{"compound": "CoO7P2", "space_group": "#2", "method": "r2SCAN+U", "mean Bader charge (Co) [e]": 1.83, "mean Bader charge (P) [e]": 3.88, "mean Bader charge (O) [e]": -1.37}
{"compound": "Lu2CuPo2O6(SO4)2", "space_group": "P-1", "method": "r2SCAN+U", "mean Bader charge (Lu) [e]": 2.31, "mean Bader charge (Cu) [e]": 1.23, "mean Bader charge (Po) [e]": 2.40, "mean Bader charge (S) [e]": 4.10, "mean Bader charge (O) [e]": -1.35}